Calculations on a Ge atom (in GeH3; bonded to 3 H, and to Ge of the surface) of reacted GeH4 (split into GeH3 (on Ge) and H (on Ge)) on unpassivated germanium (100) in the p(2×2) tilted-dimer structure (coverage 0.78 per nm²) with PBEsol ΔSCF on r²SCAN+rVV10 geometries (remark: its lab check passed, but had no case like this; a 3p hole stands in for the 3d one; other products may be lower) yield a Ge 3d5/2 core-level binding energy (CLBE, from the surface's pre-adsorption vacuum level, aligned to one measured peak) of 34.74 eV and a Ge 3d5/2 BE shift from the substrate signal of 0.92 eV. Calculations on the reaction Si-CH3 + H2 → Si-H + CH4 of one molecule with one Si-CH3 bond in hydrogenated amorphous SiCN with 39 atomic percent hydrogen (simulated as Si36N22C28H54) (at one 1.85 Å bond picked for a low product, with the attacked Si bonded to 2 N and 2 C, and the leaving C to 3 H and 1 Si at angles of 108°, 110° and 114° to the bond) with r²SCAN+rVV10 (remark: this method missed its lab check on reaction energies; the glass is a bond-switching model) yield a ΔE_rxn (vs. free molecule + empty glass, by-product removed to the gas phase, negative = favourable) of -0.62 eV. With harmonic transition-state theory on r²SCAN+rVV10//rev-vdW-DF2, we obtain for dissociation of adsorbed cyclo[CH(CH2CH3)CH2CH2CH2CH2] into cyclo[C(CH2CH3)CH2CH2CH2CH2]* and H* on Rh(211) (remark: the same calculation in rev-vdW-DF2 missed its lab check on barriers; the slab's lower magnetic state isn't used) a log10 of the rate constant of the forward reaction in s⁻¹ at 200 °C of 9.2, a log10 of the rate constant of the forward reaction in s⁻¹ at 300 °C of 9.7, a log10 of the rate constant of the forward reaction in s⁻¹ at 400 °C of 10.1, a log10 of the backward rate constant in site⁻¹ s⁻¹ at 300 °C and unit coverages of 5.4 and a log10 γ at 300 °C, γ = reaction probability per gas-surface collision of 0.0. With HSE06 on r²SCAN geometries, we obtain for a Zn atom (bonded to 4 O at 1.91 to 2.18 Å) in reduced-density amorphous InGaZnO4 (ρ = 5.24 g cm⁻³) (defect-free, quenched sample 3) (remark: such values missed their lab check; a learned potential made the glass) a nuclear quadrupole coupling constant C_Q of ⁶⁷Zn of 27.8 MHz. With r²SCAN+rVV10, we obtain for one Mg atom on unsupported monolayer h-BN with one missing N atom (where it lands from above) (remark: this method missed its lab check) a signed height from the midplane of the layer, positive above of 2.61 angstrom. With r²SCAN+rVV10, we obtain for the in-layer B interstitial defect in free-standing ML 2H-WS2 (remark: the same atoms are lower as another defect; such values missed their lab check) a (+1/0) thermodynamic transition level above the valence band edge of 1.06 eV, a (+1/0) thermodynamic transition level below the conduction band edge of 0.91 eV, a (+1/0) charge transition level relative to the vacuum level of -4.89 eV, a (0/-1) thermodynamic transition level above the valence band edge of 1.53 eV, a (0/-1) thermodynamic transition level below the conduction band edge of 0.44 eV and a (0/-1) charge transition level relative to the vacuum level of -4.42 eV. Calculations on the first transition state in the aqueous cleavage of the Si-O bond of SiF3-OSi(CH3)3 (a cluster model of a silylated oxide or low-k film) by HF with H3O⁺ (3 further explicit waters, etchant at 1 mol/L, its parts already together, associative path; at this point: Si-F forms and H transfer) with B3LYP-D4/C-PCM yield a distance between the central Si and the leaving O of 1.601 angstrom, a magnitude of the imaginary vibrational frequency of 196 cm⁻¹, a bond-forming Si–F distance of 2.250 angstrom and a forming bond–leaving group bond angle of 84 deg. Calculations on gaseous COCl2 (name: carbonyl chloride) with ωB97X-D3(BJ) yield a Hirshfeld charge q(C) of 0.16 e, a Hirshfeld charge q(O) of -0.20 e and a charge on each chlorine atom by Hirshfeld partitioning of 0.02 e. With HSE06 on r²SCAN geometries, we obtain for a Ga atom (neighbours O at 1.83, 1.83, 1.89 and 1.92 Å; nearest metal Zn at 2.85 Å; 4.58 Å from the defect) at an O vacancy holding one H (charge 0; as H on metal; the missing O was bonded to 3 Ga; nearest metals Ga at 1.3 Å, Ga at 1.7 Å, Ga at 2.8 Å, Ga at 3.3 Å and Ga at 3.5 Å) in amorphous ternary oxide containing gallium and zinc in a mole ratio of 5 to 1 (remark: a learned potential made the glass; this form is never the stable one in HSE06) an atomic s spin population ρs in the PAW sphere of 0.004 electrons, a p-electron spin moment of the atom within its PAW sphere of 0.005 electrons and a d-orbital spin population in the atom's PAW sphere of 0.001 electrons. Calculations on the gas-phase reaction WOCl3 → WOCl2 + Cl with CCSD(T)//PBE0-D3(BJ) (remark: a ground state's spin is unsure) yield a ΔH_298K of reaction of 355.0 kJ/mol. Calculations on Pd on C's site in C (Fd-3m) (charge +2, no free-carrier scattering) with r²SCAN + T-matrix and Boltzmann transport (remark: this method missed its lab check on dopants that give free carriers) yield a 300 K lattice thermal conductivity at a defect density of 1E17 cm-3 of 2310 W/(m K), a 300 K lattice thermal conductivity at a defect density of 1E18 cm-3 of 2170 W/(m K), a phonon contribution to the thermal conductivity at 300 K with 1 × 10¹⁹ defects per cm³ of 1550 W/(m K) and a κ_latt(300 K) at a defect concentration of 1×10²⁰ cm⁻³ of 536 W/(m K). With DFT-HSE06, we obtain for a N_Se center in GeAsSe (Pnna) (remark: not checked against measurements) a (+1/0) thermodynamic transition level above the valence band edge of 0.57 eV, a (+1/0) thermodynamic transition level below the conduction band edge of 1.74 eV, a (0/-1) thermodynamic transition level above the valence band edge of 0.82 eV and a (0/-1) thermodynamic transition level below the conduction band edge of 1.49 eV. Calculations on Cu impurity at the bcc-Mo Σ13(510)[001] STGB (one solute atom per 0.76 nm²) with DFT-r2SCAN (remark: not checked against measurements) yield a surface binding energy of the solute relative to a substitutional site in bulk Mo, negative for binding, for the site inherited from the cleaved boundary of -1.43 eV. With HSE06 at r²SCAN's lattice, we obtain for the (Vac_Si + H_i) complex in zinc-blende SiGe (F-43m) (an ordered alloy, charge 0, Cs symmetry, local vibrational mode: the 3rd highest of 3, a bend or wag of H across its bond to Ge) a harmonic mode frequency ω (64-site supercell, Brillouin zone sampled at one point) of 550 cm⁻¹. Calculations on the etch step (*Si)SiCl3 → *SiCl + SiCl2(g) (SiCl2 leaving; once the site has reacted with 2 HCl) on Si(111) with every top Si atom bearing a single H (1.15 nm² cell) with transition-state theory on RPBE//r²SCAN+rVV10 (remark: r2SCAN+rVV10 missed its lab check on barriers) yield a log10 of the first-order rate constant k (s⁻¹) for crossing the barrier at 25 °C of -10.8, a log10 of the first-order rate constant k (s⁻¹) for crossing the barrier at 250 °C of -0.5 and a log10 of the first-order rate constant k (s⁻¹) for crossing the barrier at 600 °C of 5.0. With HSE06 ΔSCF on r²SCAN+rVV10 geometries, we obtain for a Mg atom (bonded to 4 C, and to 2 N and Al of the surface) of intact adsorbed MgCp2 on bare AlN(10-10) (coverage 1.08 per nm²) (remark: its lab check passed, but had no case like this; partly dissociated, with a bond stretched by over 18%; its calibration, in a metal, may not carry over) a Mg 2p3/2 core-level binding energy (CLBE, from the surface's pre-adsorption vacuum level, aligned to one measured peak) of 55.87 eV.